| Compound | Space group | Case | Method | Remark | Result |
|---|---|---|---|---|---|
| a-In–Ga–Zn–O with cation ratio In:Ga:Zn = 1:3:6 | - | O atom (bonded to 1 Ga and 3 Zn; 3.19 Å from the defect) at an O vacancy (charge +2; the missing O was bonded to 1 Ga and 2 Zn; nearest metals Zn at 1.8 Å, Ga at 2.4 Å, Zn at 2.5 Å, Zn at 2.7 Å and Ga at 2.8 Å) | LAK on r2SCAN geometries | such values missed their lab check; a learned potential made the glass; includes a lasting rearrangement of the glass | ¹⁷O quadrupolar coupling constant C_Q -2.46 MHz |
| cubic cobalt disilicide | Fm-3m | random distribution of Pd on the Co sublattice, 2.9 defects per 100 lattice sites, i.e. 9% of the Co sublattice | PBEsol | - | g(EF), electronic density of states per atom at the Fermi level 0.30 states/(eV atom) |
| fluorinated α-Al2O3 (0001) surface with an F coverage of 10.2 nm⁻² | - | ligand transfer F* + SiCl3(CH3) → Cl* + SiFCl2(CH3), which hands Cl to a top Al atom (originally bonded to 2 O and 2 F), lateral cell area of 1.37 nm² | ωB97M-V//r2SCAN+rVV10 | r2SCAN+rVV10 missed its lab check on barriers; a more strongly bound state lies off this path; the barrier may be largely the molecule's release from another site; the starting site has a lower form | overall barrier including desorption (largest rise from any state to a later one) 0.60 eV |
| H-terminated Ge(100)-(2×1) (one H per dimer atom) | - | ordered monolayer of the alkene C9H10 (Ge-H* + R-CH=CH2 → Ge-CH2CH2R*, R = benzyl), molecular coverage 3.13 nm⁻², 2 per periodic cell | optB88-vdW on rev-vdW-DF2 geometries | this kind of calculation missed its lab check; such changes were mostly too negative | work function shift ΔΦ on coating (vacuum-level step, excluding band bending) -0.67 eV |
| hexagonal tantalum aluminum carbide (Ta2AlC) | P63/mmc | vacancy-mediated migration of vanadium, on the Al sublattice, in a pair with one Al vacancy | optB86b-vdW on r2SCAN geometries | not checked against measurements; a lower resting form in this method isn't counted | vacancy–solute binding energy, positive for attraction -0.07 eV |
| amorphous In-Zn oxide (In:Zn = 1:2) | - | In atom (bonded to 6 O at 2.10 to 2.34 Å), defect-free, quenched sample 5 | r2SCAN with semicore states | such values missed their lab check, which had only other elements; a learned potential made the glass | ¹¹⁵In quadrupolar coupling constant C_Q 199 MHz |
| amorphous HfO2 on amorphous Al2O3 | - | O atom (bonded to 3 Hf at 2.08 to 2.27 Å; 2.4 Å from the defect's centre; 4.4 Å into the amorphous HfO2 from the interface) at an O vacancy (charge +2; 5.1 Å into the amorphous HfO2 from the interface) in a stack | HSE06 ΔSCF | atoms' shifts narrowly missed their lab check; one small model of the interface; includes a wider rearrangement of the stack | O 1s core-level shift relative to the same atom in the defect-free structure 0.43 eV |
| hexagonal zirconium diboride | P6/mmm | Sb-for-Zr substitution | RPBE on r2SCAN geometries | not checked against measurements; may not be converged with the cell's size | solution energy of Sb relative to bulk Sb and bulk Zr 7.25 eV |